Calculated properties

* ilmenite-type MgGeO3 (10-11) surface, 8.2 Å slab: SCAN IP 6.19 eV
* monoclinic Zr5TiN6 (C2/m), V_Zr⁰ (site 3 of 3), 36-atom supercell, elemental reference states: hybrid DFT (HSE06) (remark: doubtful: it includes the strain energy of another functional's geometry) formation energy E_f 2.79 eV
* EuCo2P2 (I4/mmm), Ni substituting for Co, 1 in 10: DFT (r2SCAN) (remark: doubtful: it relaxed to a cell whose proportions differ from the given one's by over 8%) substitution energy E_sub -0.08 eV
* rhombohedral Cd4ZnS5 (R3m): PET-OMat-S+D3(BJ) (machine-learned potential) (remark: without LO-TO splitting) ω_max(Γ) 323 1/cm
* tetragonal La2MoO5 (I4/m), Nb_Mo, site fraction 1/4: vdW-DF-cx (remark: doubtful: it includes the strain energy of another functional's geometry) substitution energy E_sub -1.62 eV
* rhombohedral CdSnO3 (R3c): hybrid DFT (HSE06) lattice parameter a 5.515 Å, length of lattice vector c 14.06 Å, theoretical density 7.509 g cm⁻³, mean nearest-neighbor separation 2.078 Å, shortest nearest-neighbor distance 2.046 Å; vs expt.: CdSnO3 (perovskite type, Pnma): density 7.615 g/cm³ (X-ray cell volume)
* orthorhombic CrCuMn2O4F4 (Immm): BEEF-vdW (remark: doubtful: it includes the strain energy of another functional's geometry) formation enthalpy -1.84 eV per atom
* CdZn2Se3 (Cc), (010) surface, 12.3 Å film: mBEEF (remark: doubtful: it includes the strain energy of another functional's geometry) surface energy 0.32 J/m2